| Crystal | Symmetry | Case | Functional | Calculated direct band gap [eV] |
|---|---|---|---|---|
| rhombohedral LiBiTiSnO6 | R3 | +2.25% [11-20] uniaxial strain, lateral dimensions fixed | HSEsol | 3.546 |